a single Cu adatom at a B step (with a triangular microfacet) of Ti(0001) | transition-state theory on PBEsol (remark: the same calculation in r2SCAN+rVV10 missed its lab check on barriers; the prefactor is assumed, and may be tenfold off) | step-edge exchange rate per path for adatom descent at 25 °C 1.1e+08 s⁻¹ | step-edge exchange rate per path for adatom descent at 100 °C 7.5e+08 s⁻¹ | step-edge exchange rate per path for adatom descent at 250 °C 6.9e+09 s⁻¹ | step-edge exchange rate per path for adatom descent at 400 °C 2.3e+10 s⁻¹
lone Mn adatom at a step of Ag(100) whose edge runs along a close-packed row | transition-state theory on RPBE with r2SCAN+rVV10's prefactor (remark: the same calculation in r2SCAN+rVV10 missed its lab check on barriers; the prefactor is assumed, and may be tenfold off) | step-edge exchange rate per path for adatom descent at 25 °C 3.7e+08 s⁻¹ | step-edge exchange rate per path for adatom descent at 100 °C 2.3e+09 s⁻¹ | step-edge exchange rate per path for adatom descent at 250 °C 1.9e+10 s⁻¹ | step-edge exchange rate per path for adatom descent at 400 °C 6e+10 s⁻¹
a single Nb adatom at a B step (with a triangular microfacet) of Ir(111) | transition-state theory on r2SCAN+rVV10 (remark: this method missed its lab check on barriers; the program warned about an electronic state; the prefactor is assumed, and may be tenfold off) | step-edge exchange rate per path for adatom descent at 25 °C 87000 s⁻¹ | step-edge exchange rate per path for adatom descent at 100 °C 2.9e+06 s⁻¹ | step-edge exchange rate per path for adatom descent at 250 °C 1.5e+08 s⁻¹ | step-edge exchange rate per path for adatom descent at 400 °C 1.4e+09 s⁻¹
single Nb atom adsorbed at the B step edge (triangular microfacet) of Ru(0001) | transition-state theory on RPBE with PBEsol's prefactor (remark: the same calculation in r2SCAN+rVV10 missed its lab check on barriers; the prefactor is assumed, and may be tenfold off) | step-edge exchange rate per path for adatom descent at 25 °C 22000 s⁻¹ | step-edge exchange rate per path for adatom descent at 100 °C 930000 s⁻¹ | step-edge exchange rate per path for adatom descent at 250 °C 6.8e+07 s⁻¹ | step-edge exchange rate per path for adatom descent at 400 °C 7.4e+08 s⁻¹
single In atom adsorbed at the B step edge (triangular microfacet) of Au(111) | transition-state theory on PBEsol with r2SCAN+rVV10's prefactor (remark: the same calculation in r2SCAN+rVV10 missed its lab check on barriers; the prefactor is assumed, and may be tenfold off) | step-edge exchange rate per path for adatom descent at 25 °C 2.8e+08 s⁻¹ | step-edge exchange rate per path for adatom descent at 100 °C 1.5e+09 s⁻¹ | step-edge exchange rate per path for adatom descent at 250 °C 1e+10 s⁻¹ | step-edge exchange rate per path for adatom descent at 400 °C 2.9e+10 s⁻¹
single Al adatom at a B-type step on Al(111) with Mg in every other edge site | transition-state theory on r2SCAN+rVV10 (remark: this method missed its lab check on barriers; the added element's arrangement is assumed; the prefactor is assumed, and may be tenfold off; only a scale, as the barrier is under 3 kT) | step-edge exchange rate per path for adatom descent at 25 °C 8.5e+11 s⁻¹ | step-edge exchange rate per path for adatom descent at 100 °C 1e+12 s⁻¹ | step-edge exchange rate per path for adatom descent at 250 °C 1.3e+12 s⁻¹ | step-edge exchange rate per path for adatom descent at 400 °C 1.5e+12 s⁻¹
lone Cu adatom at a step of V(110) whose edge runs along a close-packed row | transition-state theory on r2SCAN+rVV10 with PBEsol's prefactor (remark: this method missed its lab check on barriers; the program warned about an electronic state; the prefactor is assumed, and may be tenfold off) | step-edge exchange rate per path for adatom descent at 25 °C 460000 s⁻¹ | step-edge exchange rate per path for adatom descent at 100 °C 9.5e+06 s⁻¹ | step-edge exchange rate per path for adatom descent at 250 °C 3e+08 s⁻¹ | step-edge exchange rate per path for adatom descent at 400 °C 2e+09 s⁻¹
single Pd atom adsorbed at the B step edge (triangular microfacet) of Cu(111) | transition-state theory on RPBE with r2SCAN+rVV10's prefactor (remark: the same calculation in r2SCAN+rVV10 missed its lab check on barriers; the prefactor is assumed, and may be tenfold off; only a scale, as the barrier is under 3 kT) | step-edge exchange rate per path for adatom descent at 250 °C 1.3e+11 s⁻¹ | step-edge exchange rate per path for adatom descent at 400 °C 2.3e+11 s⁻¹
single Co atom adsorbed at the B step edge (triangular microfacet) of Zr(0001) | transition-state theory on r2SCAN+rVV10 with PBEsol's prefactor (remark: this method missed its lab check on barriers; functionals disagree on its spin; the slab's magnetism may be an artefact; the prefactor is assumed, and may be tenfold off) | step-edge exchange rate per path for adatom descent at 25 °C 2.1e+11 s⁻¹
a single Ir adatom at an A step (with a square microfacet) of Re(0001) | transition-state theory on r2SCAN+rVV10 (remark: this method missed its lab check on barriers; the prefactor is assumed, and may be tenfold off) | step-edge exchange rate per path for adatom descent at 25 °C 3.4 s⁻¹ | step-edge exchange rate per path for adatom descent at 100 °C 840 s⁻¹ | step-edge exchange rate per path for adatom descent at 250 °C 440000 s⁻¹ | step-edge exchange rate per path for adatom descent at 400 °C 1.4e+07 s⁻¹
lone Co adatom at a step of Ni(100) whose edge runs along a close-packed row | transition-state theory on RPBE (remark: the same calculation in r2SCAN+rVV10 missed its lab check on barriers; the prefactor is assumed, and may be tenfold off) | step-edge exchange rate per path for adatom descent at 25 °C 3.6 s⁻¹ | step-edge exchange rate per path for adatom descent at 100 °C 970 s⁻¹ | step-edge exchange rate per path for adatom descent at 250 °C 580000 s⁻¹ | step-edge exchange rate per path for adatom descent at 400 °C 2e+07 s⁻¹
lone Ru adatom at a square-microfaceted A step on Hf(0001) | transition-state theory on r2SCAN+rVV10 with PBEsol's prefactor (remark: this method missed its lab check on barriers; the slab's magnetism may be an artefact; the prefactor is assumed, and may be tenfold off) | step-edge exchange rate per path for adatom descent at 25 °C 4900 s⁻¹ | step-edge exchange rate per path for adatom descent at 100 °C 290000 s⁻¹ | step-edge exchange rate per path for adatom descent at 250 °C 3e+07 s⁻¹ | step-edge exchange rate per path for adatom descent at 400 °C 4e+08 s⁻¹
a single Bi adatom at a close-packed step of Mo(110) | transition-state theory on RPBE with r2SCAN+rVV10's prefactor (remark: the same calculation in r2SCAN+rVV10 missed its lab check on barriers; the prefactor is assumed, and may be tenfold off) | step-edge exchange rate per path for adatom descent at 25 °C 3e-05 s⁻¹ | step-edge exchange rate per path for adatom descent at 100 °C 0.068 s⁻¹ | step-edge exchange rate per path for adatom descent at 250 °C 440 s⁻¹ | step-edge exchange rate per path for adatom descent at 400 °C 57000 s⁻¹
lone W adatom at a square-microfaceted A step on Os(0001) | transition-state theory on RPBE with r2SCAN+rVV10's prefactor (remark: the same calculation in r2SCAN+rVV10 missed its lab check on barriers; the prefactor is assumed, and may be tenfold off) | step-edge exchange rate per path for adatom descent at 25 °C 5.8e-05 s⁻¹ | step-edge exchange rate per path for adatom descent at 100 °C 0.13 s⁻¹ | step-edge exchange rate per path for adatom descent at 250 °C 840 s⁻¹ | step-edge exchange rate per path for adatom descent at 400 °C 110000 s⁻¹
a single Ag adatom at a B step (with a triangular microfacet) of Mg(0001) | transition-state theory on r2SCAN+rVV10 (remark: this method missed its lab check on barriers; the adatom is metastable, as it's lower once it enters or rearranges the surface; the prefactor is assumed, and may be tenfold off; only a scale, as the barrier is under 3 kT) | step-edge exchange rate per path for adatom descent at 25 °C 8.3e+11 s⁻¹ | step-edge exchange rate per path for adatom descent at 100 °C 9.1e+11 s⁻¹ | step-edge exchange rate per path for adatom descent at 250 °C 1e+12 s⁻¹ | step-edge exchange rate per path for adatom descent at 400 °C 1.1e+12 s⁻¹
single Rh adatom at a B-type step on Rh(111) with In in every other edge site | transition-state theory on PBEsol (remark: the same calculation in r2SCAN+rVV10 missed its lab check on barriers; the adatom is metastable, as it's lower once it enters or rearranges the surface; the added element's arrangement is assumed; the prefactor is assumed, and may be tenfold off) | step-edge exchange rate per path for adatom descent at 25 °C 1.4e+08 s⁻¹ | step-edge exchange rate per path for adatom descent at 100 °C 9.7e+08 s⁻¹ | step-edge exchange rate per path for adatom descent at 250 °C 8.8e+09 s⁻¹ | step-edge exchange rate per path for adatom descent at 400 °C 3e+10 s⁻¹